Computed values

(101) surface of α-cristobalite SiO₂ with a single-silanol density of 4.9 nm⁻², C atom (in C4H12NO3Si; bonded to 3 H and O) of the adsorbed product of the step O-SiMe2(NMe2)* + O3 → O-SiMe(NMe2)(OOOMe)* (earlier: SiMe2(NMe2)2 binds at O-H and loses NMe2 as HNMe2), adsorption density 0.61 nm⁻² by r2SCAN ΔSCF on r2SCAN+rVV10 geometries (remark: its lab check passed, but had no case like this; the product may have lower forms) => C 1s binding energy (referenced to the vacuum level of the adsorbate-free surface, calibrated to one measured line) 291.59 eV